Computed values

Q: What does HSE06 give for Ag2 Pd1 Y3(11$\bar{2}$0) surface (P$\bar{3}$m1, No. 164) (7.5 Å thin film)?
A: The DOS within ~0.2 eV of E$_{F}$ is 0.723 states/eV per atom.

Q: What does OFR2 give for Zn substituting for Pt (site 3 of 4) in In2 Mo1 Pt9 (P4/mmm, No. 123) (on 1 of 18 sublattice sites) (remark: doubtful: it includes the strain energy of another functional's geometry)?
A: The substitution energy is 0.0 eV.

Q: What does LDA give for ordered PbSe$_{0.375}$Te$_{0.625}$ (P2/m, No. 10)?
A: The theoretical energy separation between the highest filled and lowest empty states is 0.122 eV.

Q: What does HSE06 give for a (001) thin film of F6 Ga1 Nb1 (slab thickness of about 13 Å, surface indexed in the ordered cell)?
A: The VBM depth below vacuum is 7.9 eV.

Q: What does GAM give for neutral antisite Mo on the Te sublattice (site 1 of 3) in ordered MoS$_{0.5}$Te$_{1.5}$ (P$\bar{6}$m2, No. 187) (48-atom simulation cell, with respect to the elemental phases) (remark: doubtful: it includes the strain energy of another functional's geometry)?
A: The defect formation energy is 4.0 eV.

Task: estimate the LAK result for neutral antisite Mg on the Ru sublattice in Mg1 Ru2 Ta1 (Fm$\bar{3}$m, No. 225) (simulation box of 32 atoms).
Answer: DOS within ~0.4 eV of E$_{F}$ 0.556 states/eV per atom

Task: estimate the SevenNet-0 (machine-learned potential) result for S substituting for O (site 4 of 4) in Cl2 Mg1 O8 (P2$_{1}$/c, No. 14) (on 1 of 32 sublattice sites).
Answer: substitution energy 1.9 eV

Task: estimate the HSE06 result for neutral antisite Sb on the Cu sublattice in Cu4 Pd1 Sb1 (F$\bar{4}$3m, No. 216) (24-atom simulation cell, with respect to the elemental phases) (remark: doubtful: it includes the strain energy of another functional's geometry).
Answer: defect formation energy 0.2 eV